- amorphous-phase HfO₂, θ(F) = 6.7 nm⁻², reaction Hf* + 4 F* + HBr(g) → Hf vacancy + HfF3Br(g) + HF(g) at a top Hf atom (originally bonded to 5 F and 1 O), 1.19 nm² cell: rev-vdW-DF2//r2SCAN+rVV10 (remark: r2SCAN+rVV10 missed its lab check on which materials etch; one patch of a glass that a learned potential made; the surface is metastable, as it has a lower form) overall reaction energy per atom removed 3.62 eV
- HfF4(100), reaction Hf* + 4 F* + 4 Hacac(g) → Hf vacancy + Hf(acac)4(g) + 4 HF(g) at a top Hf atom (originally bonded to 6 F), 1.52 nm² cell: HSE06-D3(BJ)//r2SCAN+rVV10 (remark: r2SCAN+rVV10 missed its lab check on which materials etch) overall reaction energy per atom removed 3.29 eV
- (10-14) NiCl₂ surface, reaction Ni* + 2 Cl* + CH3COOH(g) → Ni vacancy + NiCl(CH3COO)(g) + HCl(g) at a top Ni atom (originally bonded to 5 Cl), 1.44 nm² cell: ωB97M-V//r2SCAN+rVV10 (remark: r2SCAN+rVV10 missed its lab check on which materials etch) overall reaction energy per atom removed 3.57 eV
- (10-14) MgCl₂ surface, reaction Mg* + 2 Cl* + 2 pyridine(g) → Mg vacancy + MgCl2(py)2(g) (py = pyridine) at a top Mg atom (originally bonded to 5 Cl), 1.56 nm² cell: RPBE//r2SCAN+rVV10 (remark: not checked against measurements) overall reaction energy per atom removed 0.05 eV
- In₂O₃ (bulk) (Ia-3), etch reaction 1/2 In2O3(s) + 3 CH3COOH(g) → In(CH3COO)3(g) + 1.5 H2O(g): r2SCAN+rVV10 overall reaction energy per atom removed 0.21 eV
- CoCl2(10-14), reaction Co* + 2 Cl* + PEt3(g) → Co vacancy + CoCl2(PEt3)(g) at a top Co atom (originally bonded to 5 Cl), 1.49 nm² cell: r2SCAN+rVV10 (remark: not checked against measurements; another spin state is close in energy) overall reaction energy per atom removed 1.18 eV
- α-AlF₃(01-12) at the pentacoordinated surface site, reaction Al* + 3 F* + HCl(g) → Al vacancy + AlF2Cl(g) + HF(g) at a top Al atom (originally bonded to 5 F), 1.92 nm² cell: HSE06-D3(BJ)//r2SCAN+rVV10 (remark: r2SCAN+rVV10 missed its lab check on which materials etch) overall reaction energy per atom removed 5.39 eV
- (001) CuCl₂ surface, reaction Cu* + 2 Cl* + CO(g) → Cu vacancy + CuCl2(CO)(g) at a top Cu atom (originally bonded to 4 Cl), 1.67 nm² cell: rev-vdW-DF2//r2SCAN+rVV10 (remark: not checked against measurements; a lower magnetic state may exist; its electronic state is in doubt) overall reaction energy per atom removed 2.16 eV
- ZrF₄ (amorphous), reaction Zr* + 4 F* + Hhfac(g) → Zr vacancy + ZrF3(hfac)(g) + HF(g) at a top Zr atom (originally bonded to 6 F), 1.39 nm² cell: r2SCAN+rVV10 (remark: this method missed its lab check on which materials etch; one site of one small amorphous model) overall reaction energy per atom removed 2.89 eV
- F-terminated m-ZrO₂(-111) (18.0 F nm⁻²), reaction Zr* + 4 F* + 4 CH3OH(g) → Zr vacancy + Zr(OCH3)4(g) + 4 HF(g) at a top Zr atom (originally bonded to already come out onto the surface, 6.4 Å from its site, and has 6 F), in a rebuilt form of the surface, 1.33 nm² cell: rev-vdW-DF2//r2SCAN+rVV10 (remark: r2SCAN+rVV10 missed its lab check on which materials etch; the surface has many rebuilt forms, and lower ones may exist; the surface is metastable, as it has a lower form) overall reaction energy per atom removed 3.82 eV
- fluorinated α-Al2O3(0001), with 15.3 F per nm², reaction Al* + 3 F* + 3 H(Me2amd)(g) → Al vacancy + Al(Me2amd)3(g) + 3 HF(g) (Me2amd = N,N'-dimethylacetamidinate) at a top Al atom (originally bonded to 3 O and 3 F), 1.37 nm² cell: r2SCAN+rVV10 (remark: this method missed its lab check on which materials etch) overall reaction energy per atom removed 5.79 eV
- 5-fold site on the ScF₃(100) surface, reaction Sc* + 3 F* + 2 CH4(g) → Sc vacancy + ScF(CH3)2(g) + 2 HF(g) at a top Sc atom (originally bonded to 5 F), 1.62 nm² cell: rev-vdW-DF2//r2SCAN+rVV10 (remark: r2SCAN+rVV10 missed its lab check on which materials etch; the vacancy's form may be peculiar to r2SCAN+rVV10) overall reaction energy per atom removed 10.33 eV